Calculated properties

ScTaO4 (I-4m2); mBJ; computed largest gap near E_F 4.105 eV; computed highest occupied to lowest unoccupied eigenvalue gap 4.105 eV
chalcopyrite CuGaSe₂(110) surface, film thickness 3.9 Å; LDA; electron affinity χ 3.89 eV; vs experiment: CuGaSe2 (I-42d): electron affinity = 4 eV